Computed values

DFT (r2SCAN) run on tetragonal PbTe2 (I4/mcm, no. 140) finished: near-Fermi-level density of states (DOS, window half-width ≈ 0.2 eV) = 0.057 states/eV per atom